DFT results

DFT-r2SCAN gives an O atom (bonded to 2 In and 1 Zn; 3.30 Å from the defect) at interstitial H (charge +1; as a hydroxyl; nearest metals Ga at 2.5 Å, In at 2.5 Å, In at 2.6 Å, Ga at 2.7 Å and In at 2.8 Å) in amorphous phase of In-Ga-Zn-O with 4:2:3 cation stoichiometry (remark: not checked against measurements; a learned potential made the glass; without the cell's charged background, about 0.2 eV higher per unit of positive charge; with the core hole its sign may differ) an initial-state O 1s core-level binding energy shift relative to the O average in the defect-free film of 0.00 eV and an O 1s BE shift (initial state only, same atom, defective minus pristine) of 0.14 eV.

ωB97X-D3(BJ) predicts that the transition state of the gas-phase protolysis Pt(MeCp)(CH3)3 + N2H4 → Pt(NH2NH)(MeCp)(CH3)2 + CH4 (S = 0 pathway) has a breaking Pt–C bond length of 2.32 Å, a Mayer bond order for the Pt-C bond being cleaved of 0.46, a breaking H–N bond length of 1.31 Å, a Mayer bond order for the H-N bond being cleaved of 0.35, a length of the developing platinum–nitrogen bond of 2.16 Å and a Mayer's bond order for the nascent platinum-nitrogen bond of 0.74.

harmonic transition-state theory on r²SCAN+rVV10//rev-vdW-DF2 predicts that the surface reaction Al(C2H5)3Cl(ads) + Ti(CH3)Cl2(ads) → Al(C2H5)2Cl(ads) + Ti(C2H5)(CH3)Cl2(ads) on Al-terminated Al3Ti(110) (remark: the same calculation in rev-vdW-DF2 missed its lab check on barriers; may include the slab's own magnetism; the saddle is only one stage's, and another may be higher; the barrier may be too low, as DFT didn't follow the whole path; DFT didn't follow the whole path) has a log10 of the forward rate constant in s⁻¹ at 200 °C, per site at unit coverages of 5.7, a log10 of the forward rate constant in s⁻¹ at 300 °C, per site at unit coverages of 6.7 and a log10 of the forward rate constant in s⁻¹ at 400 °C, per site at unit coverages of 7.4.

rev-vdW-DF2 gives Mo in place of one N atom 4.3 Å below the TiN(100) surface (Mo relaxes off the site) (remark: this method missed its lab check on pure metals) a substitution energy (Mo taken from solid Mo, N returned to gaseous NH3 minus 3/2 H2) of 10.02 eV.

rev-vdW-DF2//r²SCAN+rVV10 predicts that the reaction N-H* + Hf(NMe2)4 → N-Hf(NMe2)3* + HNMe2 (Hf(NMe2)4 = tetrakis(dimethylamido)hafnium) on a-Si2N2O with NH2, OH and NH surface densities of 1.7, 3.4 and 3.4 nm⁻² (1.18 nm² supercell) (remark: r2SCAN+rVV10 missed its lab check on barriers; its edge-sharing tetrahedra may be unusually reactive; one patch of a glass that a learned potential made; the saddle may be that of another motion; the slab has a lower form) has an apparent barrier (transition state vs. separated reactants) of -0.85 eV.

DFT-r2SCAN gives a freestanding [110]-oriented nanowire, 0.47 nm in diameter, of Al3Sc (scandium trialuminide) [No. 221] (6 atoms/cell, cell formula Al4Sc2) a proportion of bulk bonds up to 3.47 Å long missing from the unrelaxed as-cut structure of 56 % and a fraction of undercoordinated atoms in the ideal bulk-cut structure of 100 %.

rev-vdW-DF2 predicts that the band of the O-H stretch of hydrogen-bonded OH bonded to two Hf (the lower in wavenumber of 2 such; one mode per cell) at the reacting site after the step O-H* + MoO2Cl2 → O-MoO2Cl* + HCl on hydroxylated monoclinic HfO2(-111), with 2.3 terminal OH and 2.3 bridging OH per nm² (1.3 nm² cell) (remark: the product may have lower forms) has an average bond length for the stretching mode of 1.005 Å.

r²SCAN+rVV10 gives Hf0.5Zr0.5O2 in the tetragonal P42/nmc phase with 6.25% germanium and 6.25% titanium substitution on the cation sublattice (unstressed, disorder represented by a single Hf14Zr14Ge2Ti2O64 quasirandom cell) (remark: the cell is held, and may deform if free) a mean Born charge of germanium of 3.96 e, a mean Born charge of hafnium of 5.31 e, a mean Born charge of zirconium of 5.39 e, a mean Born charge of titanium of 5.26 e and a mean Born charge of oxygen of -2.63 e.

rev-vdW-DF2 gives the elementary step cyclo[CCH(O)CHCH2CHCH]* + O* -> cyclo[CCH(O)CHCHCHCH]* + OH* on the Ir(211) surface (remark: not checked against measurements) a reaction energy relative to isolated adsorbed species, without coadsorbate interactions of -0.10 eV.

r²SCAN-D4//ωB97X-D3(BJ) gives the removal of one iodine atom from an isolated CFClI2 molecule to leave CFClI (remark: not checked against measurements) a BDE at 0 K of 1.65 eV.

ωB97X-D3(BJ) predicts that the reactant complex of the gas-phase protolysis Pt(acac)2 + N2H4 → Pt(NH2NH)(acac) + Hacac (singlet; Hacac: acetylacetone (enol), acac: acetylacetonate) has a platinum–oxygen distance for the bond that the reaction cleaves of 1.99 Å, a Mayer bond order of the reaction's scissile Pt–O bond of 1.19, a hydrogen–nitrogen distance for the bond that the reaction cleaves of 1.02 Å, a Mayer bond order of the reaction's scissile H–N bond of 0.98, a Pt-N bond distance (bond that forms during the reaction) of 4.18 Å and a Mayer bond order of the new Pt–N bond made by the reaction of 0.00.

PBE0-D3(BJ)//ωB97X-D3(BJ) gives the gas-phase protolysis CoCp2 + HI → CoCpI + CpH (remark: the same calculation in ωB97M-V missed its lab check on transition metals' reaction enthalpies) a reaction enthalpy ΔHr (298 K) of -28.4 kJ mol⁻¹.

DFT-r2SCAN predicts that an O atom (bonded to 2 In and 1 Ga; 3.04 Å from the defect) at an O vacancy holding one H (charge +1; as H on metal; the missing O was bonded to 2 In and 1 Ga; nearest metals In at 2.0 Å, In at 2.1 Å, Ga at 3.0 Å, In at 3.3 Å and Zn at 3.3 Å) in amorphous phase of In-Ga-Zn-O with 1:2:1 cation stoichiometry (remark: such values missed their lab check; a learned potential made the glass) has a C_Q(¹⁷O) of 5.48 MHz and a quadrupole asymmetry parameter η of 0.51.

ωB97M-V//ωB97X-D3(BJ) gives WOCl4 + BH3 → WH(BH2O)Cl4 (addition, gas phase) (remark: not checked against measurements) a 298 K enthalpy of the transition structure for elementary step 1 of 2 on the singlet PES relative to infinitely separated reactants of 6.4 kJ mol⁻¹.

r²SCAN+rVV10 gives the reaction Si-H* + SiMe3(NMe2) → Si-SiMe3* + HNMe2 (SiMe3(NMe2) = (dimethylamino)trimethylsilane) on 4H-SiC(0001), with one H on each top Si atom (0.98 nm² cell) (remark: on the hexagonally stacked one of this polytype's two terraces) a dTS(H–N) of the bond formed in the reaction of 1.02 Å, a Si-Si separation at the saddle point (bond formed in the reaction) of 3.15 Å, a Si–H separation at the saddle point for the bond that breaks of 3.04 Å, a Si–N separation at the saddle point for the bond that breaks of 2.27 Å, a lower bound on the imaginary frequency of the transition state of 108 1/cm and a zero-point energy correction to the transition-state energy relative to the separated reactants of 0.20 eV.

LC-ωPBE-D3(BJ)/SMD//B3LYP-D4 predicts that the aqueous cleavage of the Ge-O bond of GeF3-OSiH3 (a cluster model of SiGe's oxide) by HF with H3O⁺ (3 further explicit waters, etchant at 1 mol/L, its parts already together, an alternative to the lowest path found, associative path) (remark: this method missed its lab check; rough, as a constrained structure stands in for a saddle; the vibrations don't confirm a saddle) has an overall free-energy barrier ΔG‡ (25 °C, largest climb from the reactants or any earlier minimum) of 43.6 kJ mol⁻¹.

HSE06+D3(BJ) predicts that interstitial H near the interface of amorphous HfO2 on monolayer MoS2 (4.3 Å into the amorphous HfO2 from interface 1, bonded to 1 Hf + 1 O at charge +1, bonded to 2 Hf at charge -1) (remark: one site in one model) has a total spin magnetic moment (q = 0) of 1 μ_B, a d_min of the H atom (bond to Hf, q = 0) of 2.271 Å, an IAO atomic charge of H for the defect in charge state 0 of 0.00 e and a largest Hirshfeld-projected spin on any one atom, an H atom, charge state 0 of 0.36 μ_B.

r²SCAN+rVV10 gives rock salt GaN with Ca on 8.33% of the cation sites and Ge on 8.33% of the cation sites (stress-free, one quasi-random Ga40Ca4Ge4N48 cell) a V per cation of 19.44 Å3.

ωB97M-V/SMD//B3LYP-D4 with no outer waters and a literature proton hydration energy gives the conversion of [Ge(H2PO4)(OH)3(H2O)] to [Ge(HPO4)(OH)3]⁻ in water by H⁺ dissociation coupled with H2O elimination (ligand, in any protonation state: phosphate) (remark: this method missed its lab check; the method's mean absolute error on like measurements is 4.1 log units) an acid dissociation exponent at 25 °C of -2.2 and a standard free energy of reaction (ΔG°_r, 25 °C) of -12.6 kJ mol⁻¹.

r²SCAN on r²SCAN+rVV10 geometries gives a Cl atom (in CH3AlCl; bonded to Al, and to Al of the surface) of reacted AlMe2Cl (split into CH3AlCl (on Al and N) and CH3 (on Al)) on bare, unpassivated (10-10) AlN (adsorbate coverage of 1.08 per nm²) (remark: other products may be lower) a ground-state Bader charge of Cl of -0.86 e, a Q_Bader of Cl (final state, incl. core-hole charge) of -0.08 e and an adsorbate's uptake of Bader electrons in response to core ionisation (overstates the charge transfer) of 0.18.

DFT-PBEsol predicts that randomly placed P atoms on Si sites in TiSi2 [Fddd] (11.9 per 100 lattice sites, or 18% of the Si sites) has a minimum P–P nearest-neighbor distance of 2.50 Å, a smallest separation between any phosphorus atom and its nearest titanium neighbour of 2.45 Å, a smallest separation between any phosphorus atom and its nearest silicon neighbour of 2.42 Å, a minimum Ti–Ti nearest-neighbor distance of 2.99 Å, a smallest separation between any titanium atom and its nearest silicon neighbour of 2.49 Å and a minimum Si–Si nearest-neighbor distance of 2.45 Å.

HSE06 on r²SCAN+rVV10 geometries predicts that Zr-doped wurtzite AlN with Zr on 12.5% of cation sites and charge-compensating vacancies on 4.17% of cation sites (unstressed, disorder represented by a single Al40Zr6N48 quasirandom cell) (remark: this method missed its lab check) has a calculated energy gap (counting any defect levels) of 3.63 eV.

transition-state theory on RPBE//r²SCAN+rVV10 gives the reaction Si2H5* + H* → SiH2* + SiH4(g) (elimination from an adsorbed fragment; the group's SiH3 leaves with the other site's H) at two neighbouring atoms of a step's edge (Si-Si2H5 and Si-H) on stepped Si(001)-(2×1) with nonrebonded SB steps, H-terminated except at the reaction site (4.73 nm² surface cell) (remark: not checked against measurements) a lg(k/s⁻¹) at 400 °C of -6.0, a lg(k/s⁻¹) at 600 °C of -1.6, a lg(k/s⁻¹) at 800 °C of 1.2 and a lg(k/s⁻¹) at 1000 °C of 3.1.

harmonic transition-state theory on r²SCAN+rVV10//rev-vdW-DF2 predicts that the reaction AlH2Br* → AlHBr* + H* on Al-terminated Al3Ta(110) (remark: the same calculation in rev-vdW-DF2 missed its lab check on barriers) has a log10(kf/s⁻¹) at 200 °C of 5.6, a log10(kf/s⁻¹) at 300 °C of 7.1, a log10(kf/s⁻¹) at 400 °C of 8.1 and a log10 of the fraction of gas-phase collisions with the surface that lead to reaction at 300 °C of 0.0.